DFT results

1. Mo<sub>2</sub>SeTe<sub>3</sub>, neutral tellurium monovacancy (site 2 of 3) in a sheet, 36 atoms per supercell, pure elements as reference: DFT (PBEsol) (remark: doubtful) formation enthalpy 1.65 eV
2. RhCu<sub>4</sub> [#87], neutral oxygen interstitial, Rh-rich environment, 30 atoms per supercell: DFT (r2SCAN) formation enthalpy 0.40 eV
3. SrMg7Al5 [Cm], neutral Mg vacancy (next to 5 Al, 8 Mg and 1 Sr), 26-atom cell, from the pure elements: OFR2 (remark: doubtful: it includes the strain energy of another functional's geometry) formation enthalpy 0.92 eV
4. BaZn<sub>2</sub>GaP [#107], neutral gallium on the zinc site, 25 atoms per supercell, pure elements as reference: DFT (PBEsol) formation enthalpy 0.08 eV
5. Sr<sub>6</sub>N<sub>2</sub>BiSb [#225], neutral strontium monovacancy, 30 atoms per supercell, pure elements as reference: DFT (r2SCAN) formation enthalpy 3.59 eV
6. Ba3Mg4Zn4 [I-42m], neutral Mg-on-Zn antisite, 33-atom cell, from the pure elements: DFT (r2SCAN) formation enthalpy 0.37 eV
7. Ta<sub>4</sub>Ga<sub>2</sub>N [#55], neutral tantalum monovacancy (15-fold site), 28 atoms per supercell, pure elements as reference: r2SCAN+SOC (remark: doubtful: it includes the strain energy of another functional's geometry) formation enthalpy 2.58 eV
8. Sn4Ge3Si9 [Pm], neutral Ge interstitial, 32-atom cell, from the pure elements: MACE-MPA-0 (machine-learned potential) formation enthalpy 2.08 eV
9. LaPd<sub>8</sub>Ni<sub>4</sub> [#139], neutral nitrogen interstitial, 26 atoms per supercell, pure elements as reference: DFT (PBEsol) (remark: doubtful: it relaxed to a cell whose proportions differ from the given one's by over 8%) formation enthalpy 0.96 eV
10. Cd2SnSi2O8 [C2/m], neutral O interstitial, 26-atom cell, from the pure elements: hybrid DFT (HSE06) (remark: doubtful: it includes the strain energy of another functional's geometry) formation enthalpy 1.44 eV
11. Ta<sub>3</sub>Si<sub>2</sub> [#127], neutral hydrogen interstitial, Si-rich environment, 30 atoms per supercell: hybrid DFT (HSE06) (remark: doubtful: it includes the strain energy of another functional's geometry) formation enthalpy 0.30 eV
12. SrAg2Al5 [Immm], neutral Al vacancy (2-fold site), 32-atom cell, from the pure elements: mBEEF (remark: doubtful: it includes the strain energy of another functional's geometry) formation enthalpy 0.67 eV
13. Mg<sub>14</sub>ZnGa [#187], neutral hydrogen interstitial, 48 atoms per supercell, pure elements as reference: r2SCAN-L (remark: doubtful: it includes the strain energy of another functional's geometry) formation enthalpy 0.21 eV
14. MgYPt<sub>2</sub> [#225], neutral yttrium monovacancy, 32 atoms per supercell, pure elements as reference: DFT (PBEsol) formation enthalpy 3.68 eV
15. GeSH<sub>2</sub> [#8], neutral sulfur on the germanium site, 36 atoms per supercell, pure elements as reference: rVV10 (remark: doubtful: it relaxed to a cell whose proportions differ from the given one's by over 8%) formation enthalpy 2.09 eV
16. Hf<sub>3</sub>TiSe<sub>8</sub> [#166], neutral selenium self-interstitial, 24 atoms per supercell, pure elements as reference: vdW-DF-cx (remark: doubtful: it includes the strain energy of another functional's geometry) formation enthalpy 1.72 eV
17. MgZnO<sub>2</sub> [#21], neutral magnesium monovacancy (site 2 of 2), 24 atoms per supercell, pure elements as reference: DFT (r2SCAN) formation enthalpy 8.54 eV
18. CaLaCuSe2Te [Cmcm], neutral Cu-on-Te antisite, 36-atom cell, from the pure elements: DFT-LDA (remark: doubtful: it includes the strain energy of another functional's geometry) formation enthalpy 4.04 eV
19. Ca<sub>2</sub>Ag [#140], neutral oxygen interstitial, Ag-rich environment, 24 atoms per supercell: DFT (r2SCAN) formation enthalpy -5.51 eV
20. willemite-II Si3N4 [I-43d], neutral H interstitial, 28-atom cell, N-rich: DFT-LDA formation enthalpy 2.56 eV
21. Ta<sub>3</sub>W<sub>2</sub>Mo<sub>3</sub>P<sub>8</sub> [#6], neutral phosphorus monovacancy (site 8 of 8), 32 atoms per supercell, pure elements as reference: hybrid DFT (HSE06) (remark: doubtful: it includes the strain energy of another functional's geometry) formation enthalpy 3.87 eV
22. BaPd2Al5 [Immm], neutral Ba vacancy, 32-atom cell, from the pure elements: DFT (r2SCAN) formation enthalpy 3.69 eV
23. HfZrSe<sub>2</sub>Te<sub>2</sub> [#6], neutral tellurium monovacancy (site 1 of 4), 24 atoms per supercell, pure elements as reference: vdW-DF-cx (remark: doubtful: it includes the strain energy of another functional's geometry) formation enthalpy 3.33 eV
24. AgAlSiTe<sub>4</sub> [#82], neutral aluminum monovacancy, 35 atoms per supercell, pure elements as reference: optB88-vdW (remark: doubtful: it includes the strain energy of another functional's geometry) formation enthalpy 2.89 eV
25. Y2Pd3RhGe4 [P-4m2], neutral Pd vacancy (5-fold site), 40-atom cell, from the pure elements: r2SCAN+D3(BJ)-ATM formation enthalpy 1.49 eV
26. Ti<sub>2</sub>Al<sub>5</sub> [#2], neutral nitrogen interstitial, Al-rich environment, 28 atoms per supercell: BEEF-vdW (remark: doubtful: it includes the strain energy of another functional's geometry) formation enthalpy -1.35 eV
27. YGa<sub>6</sub> [#125], neutral gallium self-interstitial, Ga-rich environment, 28 atoms per supercell: r2SCAN+rVV10+SOC (remark: doubtful) formation enthalpy 1.01 eV
28. NbRu<sub>3</sub>Si<sub>2</sub> [#123], neutral niobium on the ruthenium site (13-fold site), 24 atoms per supercell, pure elements as reference: r2SCAN-L (remark: doubtful: it includes the strain energy of another functional's geometry) formation enthalpy 1.47 eV
29. La2Cu2GeSn [P-6m2], neutral Sn-on-Ge antisite, 24-atom cell, from the pure elements: hybrid DFT (HSE06) (remark: doubtful: it includes the strain energy of another functional's geometry) formation enthalpy 0.18 eV
30. Ge<sub>7</sub>Si [#6], neutral germanium monovacancy (site 2 of 7), Si-rich environment, 32 atoms per supercell: DFT (PBEsol) formation enthalpy 2.42 eV
31. Mg<sub>2</sub>VO<sub>3</sub> [#12], neutral oxygen monovacancy (next to 3 Mg and 3 V), 48 atoms per supercell, pure elements as reference: DFT (PBEsol) formation enthalpy 5.18 eV
32. MgZn<sub>5</sub>S<sub>5</sub>Se [#160], neutral zinc self-interstitial, 36 atoms per supercell, pure elements as reference: MACE-MPA-0 (machine-learned potential) formation enthalpy 2.55 eV